DFT results

With HSE06 ΔSCF on r2SCAN+rVV10 geometries, we obtain for a C atom (in C5H2F6O2; bonded to O and 2 C) of reacted hexafluoroacetylacetone (enol) (inserted into a surface Si-Si bond) on Si(100)-(2×1), with one F on each dimer atom (coverage 0.85 per nm²) (remark: not checked against measurements; other products may be lower) a C 1s core-level shift (CLS) with respect to the C atom of the free Hhfac molecule that is bonded to O and 2 C and lies 1.23, 1.43 and 1.54 Å from its heavy neighbours of -2.08 eV.
Calculations on a Ga-on-Si substitution next to a Sc-on-Si substitution (Ga_{Si}–Sc_{Si}) in 4H-carborundum (4H polytype, charge -1, spin 1/2, on the hexagonal site of Si and the quasi-cubic site of Si, about Cs symmetry, nucleus: Si with 4 C at 1.83 to 1.88 Å, 1.83 Å from the atom with the most spin, mean of 2 alike) with r2SCAN on HSE06 geometries (remark: the isotropic part lacks core polarization) yield an isotropic hyperfine interaction with the ²⁹Si nucleus of 25.2 MHz and an anisotropic part b of the silicon-29 hyperfine interaction (where A∥ = a + 2b) of 0.61 MHz.
Calculations on the H3O⁺-assisted cleavage of the Si–N bond of Si(NH2)3-NHSiH3 (a Si3N4 model cluster) by H3PO4 in water (associative reaction path, 1 M etchant as a preformed complex, 3 added explicit waters) with ωB97M-V/C-PCM//B3LYP-D4 (remark: this method missed its lab check) yield a G(product complex) − G(separated reactants) at 25 °C of -112.7 kJ mol⁻¹.
Calculations on the reaction HMe-amd* → Me-amd* + H* on Al-terminated Ni2Al3(10-11) (HMe-amd: N,N'-dimethylacetamidine, Me-amd: N,N'-dimethylacetamidinate) with RPBE//rev-vdW-DF2 yield an energy barrier for the surface reaction from the adsorbed initial state of 0.87 eV and a transition-state energy relative to the gas-phase reactant of -0.40 eV.